At the ωB97M-V//ωB97X-D3(BJ) level, gaseous Mo(NMe2)3⁻ (anion of: tris(dimethylamido)molybdenum) shows a ground-state spin multiplicity of 3.
At the ωB97M-V//PBE0-D3(BJ) level, gaseous Pt(C5Me5)Me3 shows a ground-state spin multiplicity of 1.
At the ωB97M-V//PBE0-D3(BJ) level, gaseous Ru(C6H6)(dmbd) (dmbd: 2,3-dimethylbutadiene) shows a ground-state spin multiplicity of 1.
According to ωB97M-V//PBE0-D3(BJ), gaseous PtF6 (remark: spin-orbit coupling is treated only roughly) has a ground-state spin multiplicity of 3.
According to ωB97M-V//ωB97X-D3(BJ), gaseous Fe(CO)5⁺ (cation of: pentacarbonyliron) has a ground-state spin multiplicity of 2.
According to ωB97M-V//PBE0-D3(BJ), gaseous Rh(acac)(chd) (acac: acetylacetonato, chd: 1,3-cyclohexadiene) has a ground-state spin multiplicity of 1.
At the ωB97M-V//PBE0-D3(BJ) level, gaseous TaI (remark: spin-orbit coupling is treated only roughly; a ground state's spin is unsure) shows a ground-state spin multiplicity of 3.
According to ωB97M-V//ωB97X-D3(BJ), gaseous WO(NH2)2 (name: diamidooxotungsten) has a ground-state spin multiplicity of 1.
At the ωB97M-V//ωB97X-D3(BJ) level, gaseous AlH(NMe2)⁺ (cation of: (dimethylamido)hydridoaluminium) shows a ground-state spin multiplicity of 1.
According to ωB97M-V//ωB97X-D3(BJ), gaseous FeCl(CO)4 (name: tetracarbonylchloroiron) has a ground-state spin multiplicity of 2.
At the ωB97M-V//ωB97X-D3(BJ) level, gaseous GaCl(OH2) (name: aquachlorogallium) shows a ground-state spin multiplicity of 1.
At the ωB97M-V//PBE0-D3(BJ) level, gaseous IrH(CO)4 shows a ground-state spin multiplicity of 1.
At the ωB97M-V//ωB97X-D3(BJ) level, gaseous MoH2Cl3⁺ (rearranged, cation of: trichlorodihydridomolybdenum) shows a ground-state spin multiplicity of 3.
According to ωB97M-V//ωB97X-D3(BJ), gaseous Y(EtCp) (name: (ethylcyclopentadienyl)yttrium) (remark: a ground state's spin is unsure) has a ground-state spin multiplicity of 1.
At the ωB97M-V//ωB97X-D3(BJ) level, gaseous MoO2Cl shows a ground-state spin multiplicity of 2.
At the ωB97M-V//PBE0-D3(BJ) level, gaseous SbH2 shows a ground-state spin multiplicity of 2.
According to ωB97M-V//ωB97X-D3(BJ), gaseous ZrF(NMe2)⁻ (anion of: (dimethylamido)fluorozirconium) has a ground-state spin multiplicity of 2.
According to ωB97M-V//ωB97X-D3(BJ), gaseous Se(OH)⁺ (cation of: hydroxoselenium) has a ground-state spin multiplicity of 3.
According to ωB97M-V//ωB97X-D3(BJ), gaseous BF(NH3) (name: amminefluoroboron) has a ground-state spin multiplicity of 1.
According to ωB97M-V//ωB97X-D3(BJ), gaseous ZrI2⁻ (anion of: zirconium diiodide) (remark: a ground state's spin is unsure) has a ground-state spin multiplicity of 2.
According to ωB97M-V//ωB97X-D3(BJ), gaseous Zr(MeCp)2(OMe)⁺ (cation of: methoxobis(methylcyclopentadienyl)zirconium) has a ground-state spin multiplicity of 1.
At the ωB97M-V//ωB97X-D3(BJ) level, gaseous PdCp(OH)⁺ (cation of: (cyclopentadienyl)(hydroxo)palladium) shows a ground-state spin multiplicity of 2.
According to ωB97M-V//PBE0-D3(BJ), gaseous MoF5 has a ground-state spin multiplicity of 2.
At the ωB97M-V//PBE0-D3(BJ) level, gaseous [V(OMe)4]2 (remark: a ground state's spin is unsure) shows a ground-state spin multiplicity of 3.
At the ωB97M-V//ωB97X-D3(BJ) level, gaseous Ir(PF3)4⁺ (cation of: tetrakis(trifluorophosphine)iridium) shows a ground-state spin multiplicity of 1.
At the ωB97M-V//ωB97X-D3(BJ) level, gaseous MoO2(CH3C(O)CHC(CH2)O)(acac) (acac: acetylacetonate) shows a ground-state spin multiplicity of 2.
At the ωB97M-V//ωB97X-D3(BJ) level, gaseous Nb(OEt)⁺ (cation of: ethoxoniobium) shows a ground-state spin multiplicity of 4.
At the ωB97M-V//PBE0-D3(BJ) level, gaseous Cu(hfac)2(NMe3) (hfac: hexafluoroacetylacetonato) shows a ground-state spin multiplicity of 2.
According to ωB97M-V//PBE0-D3(BJ), gaseous Cr(tfac)3 (tfac: trifluoroacetylacetonato) has a ground-state spin multiplicity of 4.
At the ωB97M-V//ωB97X-D3(BJ) level, gaseous ZrF(NMe2)2⁻ (anion of: bis(dimethylamido)fluorozirconium) shows a ground-state spin multiplicity of 1.
At the ωB97M-V//ωB97X-D3(BJ) level, gaseous HfMe⁺ (cation of: methylhafnium) (remark: spin-contaminated) shows a ground-state spin multiplicity of 1.
According to ωB97M-V//ωB97X-D3(BJ), gaseous HO2⁺ (cation of: hydroperoxyl radical) has a ground-state spin multiplicity of 3.